{"compound": "IGZO (InGaZnO4)", "space_group": "P2/m, no. 10", "system": "W-for-In substitution, ordered cation arrangement, most stable geometry at each charge q", "method": "DFT-HSE06", "remark": "the supercell may bias an open shell's anisotropy; not checked against measurements", "shift of the defect formation energy on -1.5% hydrostatic volume change, q = +1, Fermi level pinned at the valence band maximum [meV]": -8, "shift of the defect formation energy on +1.5% hydrostatic volume change, q = +1, Fermi level pinned at the valence band maximum [meV]": 6, "E_form(ε_biax = -2%) − E_form(ε_biax = 0), (001) plane, q = +1, EF = EV [meV]": -195, "E_form(ε_biax = +2%) − E_form(ε_biax = 0), (001) plane, q = +1, EF = EV [meV]": 214, "ΔE^f (q = +1, EF = Ev, σ ∥ [100], ε = -1%) [meV]": -8, "ΔE^f (q = +1, EF = Ev, σ ∥ [100], ε = +1%) [meV]": 11}
{"compound": "dissociative electron attachment to gas-phase (MgBr2)2 yielding MgBr2⁻ and MgBr2", "method": "B2GP-PLYP-D3(BJ)//ωB97X-D3(BJ)", "remark": "not checked against measurements", "thermochemical threshold at 0 K [eV]": 0.57}
{"compound": "SiCl3CH2CHCH2(ads) on IrSi(011) (b < a < c setting) with outermost Si layer", "method": "rev-vdW-DF2", "minimum adsorbate–surface C–Si distance [angstrom]": 1.89, "minimum adsorbate–surface C–Ir distance [angstrom]": 2.21, "longest C–C bond in the adsorbed species [angstrom]": 1.54, "carbon–silicon bond length in the adsorbate [angstrom]": 1.87, "largest Si-Cl bond length inside the adsorbate [angstrom]": 2.06}
{"compound": "dehydrated surface of amorphous SiO2 bearing strained, exposed Si centers and 1.4 free OH groups per square nanometer", "system": "reaction [C6H6N]* + Ru(tmm)(CO)3 → [C6H6N]Ru(tmm)(CO)2* + CO (Ru(tmm)(CO)3 = tricarbonyl(trimethylenemethane)ruthenium) at a full inhibitor layer of aniline (bound by aniline → C6H6N* + H*; 1.4 per nm²), less one molecule per cell,, 1.45 nm² periodic slab model", "method": "rev-vdW-DF2//r2SCAN+rVV10", "remark": "not checked against measurements; an unconfirmed saddle; one patch of a glass that a learned potential made; the slab has a lower form", "saddle-point energy relative to the isolated reactants [eV]": 1.51, "reaction barrier from the adsorbed state [eV]": 2.08}
{"compound": "cluster of 3 Bi atoms on Mo(110)", "system": "unreacted adsorbed state", "method": "DFT-PBEsol", "remark": "the same calculation in r2SCAN+rVV10 missed its lab check", "energy of the heaped or upright form less the flat-lying form [eV]": 3.08}
{"compound": "gas-phase reaction CF3CHO → CF3 + HCO", "method": "a collision-limit estimate on r2SCAN-D4//PBE0-D3(BJ) with Lindemann falloff", "remark": "not checked against measurements", "log10 of the upper limit to the rate constant in s⁻¹ at 300 °C in 100 Pa of N2": -11.5}
{"compound": "gas-phase dissociation SiI(NMe2)3 → Si(NMe2)3 + I", "method": "PBE0-D3(BJ)//ωB97X-D3(BJ)", "remark": "not checked against measurements", "D_0 [eV]": 3.55}
{"compound": "reaction [Hf(OH)4(H2O)2] + C3H4O4 ⇌ [Hf(C3H2O4)(OH)2(H2O)3] + H2O in aqueous solution", "system": "ligand, in any protonation state: malonate", "method": "PBE0-D3(BJ)/SMD//B3LYP-D4 with no outer waters", "remark": "not checked against measurements, and ωB97M-V/SMD's mean absolute error on binding constants is 8.1 log units", "log K at 25 °C": 8.8}
{"compound": "gas-phase reaction Ti(NH2)3(NMe2) → Ti(NH2)2(NMe2) + NH2", "method": "a collision-limit estimate on CCSD(T)//PBE0-D3(BJ)", "remark": "not checked against measurements", "upper-limit estimate of log10(k∞ / s⁻¹) at T = 200 °C": -22.6, "upper-limit estimate of log10(k∞ / s⁻¹) at T = 300 °C": -15.5, "upper-limit estimate of log10(k∞ / s⁻¹) at T = 400 °C": -10.5}
{"compound": "AlH3(a) → AlH2(a) + H(a) on IrAl(110)-Al/Ir", "method": "r2SCAN+rVV10//rev-vdW-DF2", "remark": "the same calculation in rev-vdW-DF2 missed its lab check", "apparent activation barrier, referenced to the gas-phase reactant [eV]": -4.18}
{"compound": "clean (0001) surface of ruthenium", "system": "band of the antisymmetric N-H stretch of NH2 bonded to two Ru (one mode per cell) at the reacting site after the step NH3 → NH2* + H* (NH3 dissociates at a bond to H), slab model with a cell area of 1.0 nm²", "method": "r2SCAN+rVV10", "remark": "not checked against measurements; the product may have lower forms", "IIR per cell (E ⊥ surface) [km/mol]": 0.2}
{"compound": "Langmuir–Hinshelwood reaction between C6H6* and O* giving cyclo[CCHCHCHCHCH]* and OH* on Ir(111)", "method": "rev-vdW-DF2", "remark": "this method missed its lab check", "activation barrier with respect to the separately adsorbed reactants [eV]": 1.83}
{"compound": "zinc-blende GeSi", "system": "Pd-for-Ge substitution, ordered structure, neutral charge state", "method": "DFT-r2SCAN", "remark": "rough, as its electronic state depends on the k-points", "distance between Pd and its nearest Si neighbour [angstrom]": 2.32, "separation of palladium from its 2nd nearest neighbouring silicon atom [angstrom]": 2.34, "Pd–Si distance (3rd to 4th nearest Si atoms) [angstrom]": 2.35}
{"compound": "near-interfacial V_O in an amorphous Al2O3/SiO2 bilayer, both layers amorphous", "system": "0.6 Å deep in the a-Al2O3 layer measured from interface 1, bonded to 1 Al and 1 Si", "method": "DFT-HSE06", "remark": "one site in one model", "total spin moment in charge state +2 [μB]": 0.00, "minimum Si-Al distance across the vacancy (q = +2) [angstrom]": 4.01}
{"compound": "amorphous InGaZnO_x (In/Ga/Zn molar ratio 1/1/4)", "system": "O atom (of a hydroxyl; neighbours Zn at 2.07 Å (which has 4 O), In at 2.22 Å (5 O); H at 0.998 Å; 1.0 Å from the defect) at interstitial H (charge +1; as a hydroxyl; nearest metals Zn at 2.5 Å, In at 2.6 Å, Ga at 2.7 Å, In at 2.8 Å and Zn at 2.9 Å)", "method": "DFT-r2SCAN", "remark": "such values missed their lab check; a learned potential made the glass", "¹⁷O C_Q [MHz]": 3.76, "EFG tensor asymmetry": 0.68}
{"compound": "clean C54-TiSi2(001)", "system": "tetrakis(dimethylamido)hafnium adsorbed on a full inhibitor layer of trimethoxy(propyl)silane (bound by Si(nPr)(OMe)3 → SiC5H13O2* + CH3O*; 1.3 per nm²), 1.57 nm² periodic slab model", "method": "transition-state theory on optB88-vdW//r2SCAN+rVV10", "remark": "not checked against measurements; the slab has a lower form; with estimated vibrations", "kB T² d ln k_des/dT for molecular desorption at 250 °C [eV]": 0.91, "log10 of the rate coefficient for molecular desorption in s⁻¹ at 150 °C": 8.3, "log10 of the rate coefficient for molecular desorption in s⁻¹ at 250 °C": 10.3, "log10 of the rate coefficient for molecular desorption in s⁻¹ at 350 °C": 11.7}
{"compound": "bare TiN(100)", "system": "ordered monolayer of the carboxylic acid C9H18O2 (R-COOH → RCOO* + ½ H2, R = octyl), 3.74 molecules per nm², 1 per cell", "method": "r2SCAN+rVV10 on rev-vdW-DF2 geometries", "remark": "this kind of calculation missed its lab check; such changes were mostly too negative", "WF shift vs. uncoated substrate [eV]": 0.26}
{"compound": "wurtzite Ga0.75Sc0.25N with Lu on 4.17% of the cation sites", "system": "stress-free, one quasi-random Ga34Sc12Lu2N48 cell", "method": "DFT-PBEsol", "remark": "not checked against measurements", "clamped static relative permittivity perpendicular to the c axis": 11.12, "εzz (static, z ∥ c) at constant strain": 13.57}
{"compound": "amorphous HfO2 with 6.7 OH/nm²", "system": "reaction Hf(NMe2)4 → HfC8H24N4(H)* (in which the surface's O-H bond parts, with what it took from the surface in brackets; Hf(NMe2)4 = tetrakis(dimethylamido)hafnium) at a full inhibitor layer of ethanethiol (bound by EtSH + OH* → C2H5S* + H2O; 3.3 per nm²), less one molecule per cell,, 1.19 nm² periodic slab model", "method": "ωB97M-V//r2SCAN+rVV10", "remark": "not checked against measurements; one patch of a glass that a learned potential made", "reaction energy with the products still adsorbed, referenced to the separated reactants [eV]": -2.06}
{"compound": "a-Si4O5N2", "system": "one H2 molecule, solute at rest in its lowest-energy site in one amorphous cell, centred 2.76 Å from the nearest atom of the solute-free host, minimum solute–host separation r(H–O) = 2.45 Å", "method": "r2SCAN+rVV10", "remark": "a learned potential made the glass", "net AIM charge on the molecule [e]": 0.00, "guest molecule bond length [angstrom]": 0.747, "maximum atomic displacement of the glass [angstrom]": 0.03, "glass strain energy [eV]": 0.00}
{"compound": "3C-silicon carbide", "system": "Ta-for-C substitution, relaxed off-site Ta configuration, +1 charge state", "method": "DFT-PBEsol", "remark": "from a small supercell, whose images affect the defect strongly", "tantalum–silicon separation (3 closest Si atoms neighbouring Ta or its initial position) [angstrom]": 2.31, "Ta–Si bond-stretching force constant k (3 closest Si among the neighbours of Ta and of its original site) [eV/Å²]": 17.6, "tantalum–carbon separation (3 closest C atoms neighbouring Ta or its initial position) [angstrom]": 2.34, "Ta–C bond-stretching force constant k (3 closest C among the neighbours of Ta and of its original site) [eV/Å²]": 5.5, "4th shortest Ta···Si contact distance among Si atoms adjacent to Ta or to its initial position [angstrom]": 2.70, "stretching constant k(Ta–Si) for the 4th nearest Si among atoms neighboring Ta or its starting site [eV/Å²]": 4.4}
{"compound": "H-covered Si(001)-2×1 with unrebonded SB steps", "system": "reaction BH3(g) + H* → BH2* + H2(g) (exchange with a surface group; the two bonds swap partners) at a surface Si atom at a step's edge, 4.73 nm² simulation cell", "method": "HSE06-D3(BJ)//r2SCAN+rVV10", "remark": "not checked against measurements", "adsorption energy before reaction (negative if bound) [eV]": -0.90, "energy change on going from the separated reactants to the separated products [eV]": -0.06, "energy of reaction from isolated reactants to adsorbed products, before any product desorbs [eV]": -0.11, "E_des of the gaseous product [eV]": 0.05}
{"compound": "amorphous ternary oxide containing gallium and zinc in a mole ratio of 1 to 2", "system": "Zn atom (bonded to 4 O; 3.54 Å from the defect) at an O vacancy (charge 0; the missing O was bonded to 2 Ga and 1 Zn; nearest metals Ga at 1.6 Å, Ga at 1.6 Å, Zn at 2.9 Å, Zn at 3.4 Å and Zn at 3.4 Å)", "method": "HSE06 on r2SCAN geometries", "remark": "such values missed their lab check; a learned potential made the glass; includes a lasting rearrangement of the glass", "⁶⁷Zn quadrupole coupling constant (C_Q) [MHz]": 36.5}
{"compound": "Cu(111) with adsorbed Pt(PF3)4 and no other surface species or termination layer", "system": "molecularly adsorbed at 1.14 per nm²", "method": "r2SCAN+rVV10", "remark": "at best metastable, as a reacted form is lower in r2SCAN+rVV10", "surface preparation energy (distortion to the adsorption geometry) [eV]": 0.10, "ΔE_def of the adsorbate [eV]": 3.32, "E_int between the deformed adsorbate and surface [eV]": -4.30, "nonlocal dispersion contribution to the adsorption energy [eV]": -1.09}
{"compound": "clean (100) surface of MgO", "system": "F atom (bonded to Si, and to Mg of the surface; one of 4 alike) of intact adsorbed SiF4, areal coverage of 0.71 per square nanometer", "method": "PBEsol ΔSCF on r2SCAN+rVV10 geometries", "remark": "its lab check passed, but had no case like this", "F 1s binding energy (referenced to the vacuum level of the adsorbate-free surface, calibrated to one measured line) [eV]": 691.17}
{"compound": "isolated neutral Ca–Sb diatomic system", "system": "lowest electronic state found, relative to the separated-atom limit", "method": "scalar-relativistic LDA", "remark": "not checked against measurements", "two-body interaction energy at 0.25 Å separation [eV]": 10473.4, "two-body interaction energy at 0.3 Å separation [eV]": 6863.6, "two-body interaction energy at 0.35 Å separation [eV]": 4625.7, "two-body interaction energy at 0.4 Å separation [eV]": 3246.8, "two-body interaction energy at 0.45 Å separation [eV]": 2357.0, "two-body interaction energy at 0.5 Å separation [eV]": 1763.5}
{"compound": "OsAl", "space_group": "Pm-3m", "system": "interstitial Os", "method": "r2SCAN + dilute-defect thermodynamics", "remark": "not checked against measurements; a host atom left its site as it relaxed; may not be converged with the cell's size", "effective defect formation energy in the stoichiometric compound at low temperature [eV]": 6.69}
{"compound": "gaseous Sc(SiH3)Cl2", "system": "name: dichloro(silyl)scandium", "method": "binary-encounter-Bethe (BEB) theory on Hartree-Fock orbitals with an ωB97M-V threshold", "remark": "not checked against measurements; Hartree-Fock's electronic state may differ from DFT's", "total electron-impact ionization cross section Q_ion(70 eV) [Å²]": 14.0, "total electron-impact ionization cross section Q_ion(100 eV) [Å²]": 13.2, "total electron-impact ionization cross section Q_ion(200 eV) [Å²]": 10.1, "total electron-impact ionization cross section Q_ion(500 eV) [Å²]": 5.74, "total electron-impact ionization cross section Q_ion(1000 eV) [Å²]": 3.44}
{"compound": "MoF6 on a β-Si3N4(0001) substrate with NH2 and NH areal densities of 6.0 and 6.0 nm⁻², respectively", "system": "molecularly adsorbed at 0.67 per nm²", "method": "HSE06-D3//r2SCAN+rVV10", "remark": "not checked against measurements; the gap nearly closes, so it's sensitive to the cell and method; at best metastable, as a reacted form is lower in r2SCAN+rVV10", "binding energy to the surface (negative if bound) [eV]": -1.04}
{"compound": "wurtzite AlN with Ca on 8.33% of the cation sites and Si on 8.33% of the cation sites", "system": "(0001) film at -1% biaxial strain, one quasi-random Al40Ca4Si4N48 cell, single domain", "method": "DFT-r2SCAN", "remark": "not checked against measurements", "C11 [GPa]": 370, "C12 [GPa]": 142, "C13 [GPa]": 111, "C33 [GPa]": 356, "C44 [GPa]": 100}
{"compound": "hydroxylated monoclinic ZrO2(-111), with 4.5 bridging OH per nm²", "system": "reaction [C6H6N]* + Ru(tmm)(CO)3 → [C6H6N]Ru(tmm)(CO)2* + CO (Ru(tmm)(CO)3 = tricarbonyl(trimethylenemethane)ruthenium) at a full inhibitor layer of aniline (bound by aniline + OH* → C6H6N* + H2O; 2.3 per nm²), 1.33 nm² cell, gas at 10 Pa", "method": "transition-state theory on optB88-vdW//r2SCAN+rVV10", "remark": "not checked against measurements; an unconfirmed saddle; with estimated vibrations", "Arrhenius activation energy at 250 °C, relative to the adsorbed state [eV]": 1.97, "log10 of the forward rate constant from the adsorbed state (s⁻¹) at 250 °C": -5.9, "log10 kr (reverse reaction, kr in s⁻¹) at 250 °C": 9.5, "log10 of the reaction probability per surface collision at 250 °C": -14.1}
{"compound": "zinc-blende InP", "space_group": "F-43m", "system": "La on In's site, neutral, 1e20 defects/cm³", "method": "HSE06 (partly with r2SCAN force constants) + T-matrix and Boltzmann transport", "remark": "the same calculation in r2SCAN missed its lab check; from a small supercell, whose images affect the defect strongly", "mean phonon-defect scattering rate at 0.5 THz (force-constant perturbation only) [ns⁻¹]": 0.25, "mean phonon-defect scattering rate at 1 THz (force-constant perturbation only) [ns⁻¹]": 9.7, "mean phonon-defect scattering rate at 1.5 THz (force-constant perturbation only) [ns⁻¹]": 140, "mean phonon-defect scattering rate at 2 THz (force-constant perturbation only) [ns⁻¹]": 62, "mean phonon-defect scattering rate at 3 THz (force-constant perturbation only) [ns⁻¹]": 28}